Computed values

Cu₂PtFe [I4̄m2], (100) slab, 3.7 Å film
functional: r2SCAN meta-GGA
surface energy: 1.94 J/m2

USrSe₂O₈ [P1̄]
functional: DSH
calculated widest gap near the Fermi level: 5.863 eV
calculated gap between filled and empty levels: 5.863 eV

InGa5P4As2 [C222], Si substituting for Ga (site 1 of 3), 1 in 10
functional: r2SCAN+D3(BJ)
calculated widest gap near the Fermi level: 1.118 eV
calculated gap between filled and empty levels: 0.000 eV

SnPtNb₁₄ [Cmmm], neutral Pt on the Nb site (Pt_{Nb}) (site 2 of 6), 32-atom cell
functional: HSEsol
density of states within about 0.4 eV of the Fermi level: 0.710 states/eV per atom